DFT results

formula  symmetry  case  theory  WF [eV]
K2MgSn(0001) surface  #194  -  r²SCAN  1.48
MgPt9Au4  Cmmm  (010) surface  r²SCAN  5.25